Crystal	Space group	System	Functional	Remark	Ir site-projected magnetic moment inside the PAW augmentation sphere, defect charge +2 [μ_B]	Ir site-projected magnetic moment inside the PAW augmentation sphere, defect charge +1 [μ_B]	Ir site-projected magnetic moment inside the PAW augmentation sphere, defect charge 0 [μ_B]	Ir site-projected magnetic moment inside the PAW augmentation sphere, defect charge -2 [μ_B]
MgAl2O4 spinel	Fd-3m	Ir on Mg's site	DFT-r2SCAN	the spin is unsure	0.65	1.41	2.19	0.83